DFT results

Formula & Symmetry & System & Theory & Remark & Maximum local spin moment [Bohr magnetons] \\
\hline
MnNBr & P-6m2 & - & rVV10 & not the ground state & 4.295 \\
MnZnO₂ & P3m1 & spins alternating (10-10) planes & PBE & - & 4.078 \\